According to PBEsol on r2SCAN+rVV10 geometries, a free-standing (10-10) film of 6 cation layers cut from wurtzite (P63mc) GaN (2×1 cell, bare, doped with 1 In for Ga per 33 Å² cell, dopants in the second cation layer) (remark: the same calculation in r2SCAN+rVV10 missed its lab check) has an E_seg(In) vs. slab center, negative means segregation is favored of -0.085 eV per In.

According to r2SCAN on r2SCAN+rVV10 geometries, a freestanding (001)-oriented monoclinic ZrO2 (P21/c) thin film with a thickness of 6 cation layers ((2×1) surface supercell, unpassivated, 2 In_Zr + 1 V_O per 54 Å², dopants in the top cation layer) (remark: the same calculation in r2SCAN+rVV10 missed its lab check; the doped film is only metastable with the dopants in the middle) has an E_seg(In) vs. slab center, negative means segregation is favored of -0.782 eV per In.

At the r2SCAN on r2SCAN+rVV10 geometries level, an isolated slab of 6 cation layers cut parallel to the (100) plane of β-Ga2O3 (space group C2/m) (2×1 surface cell of 35 Å² with 1 In on Ga sites in the second cation layer from the surface, unterminated, Miller indices referred to a 12.2 × 3.0 × 5.8 Å cell) (remark: the same calculation in r2SCAN+rVV10 missed its lab check) shows an E_seg(In) vs. slab center, negative means segregation is favored of -0.066 eV per In.

At the r2SCAN+rVV10 level, a freestanding ZnO thin film with (0001) orientation and 7 cation layers derived from the wurtzite structure (P63mc) (2×2 cell, with 2 × (OH⁻ added on the positive face and H⁺ added on the negative face), doped with 1 In for Zn and 1 N for O per 36 Å² cell, dopants in the outermost cation layer at the polarization's negative face) (remark: this method missed its lab check) shows an E_seg(In) vs. slab center, negative means segregation is favored of -1.138 eV per In.

At the LDA on r2SCAN+rVV10 geometries level, a freestanding (-111)-oriented monoclinic Hf0.5Zr0.5O2 (P21/c) thin film with a thickness of 6 cation layers (Hf/Zr alternate-plane ordering, clean, 2 In-for-Hf substitution and 1 V_O per 44 Å² surface unit cell, dopants in the surface cation plane) (remark: the same calculation in r2SCAN+rVV10 missed its lab check) shows an E_seg(In) vs. slab center, negative means segregation is favored of -0.971 eV per In.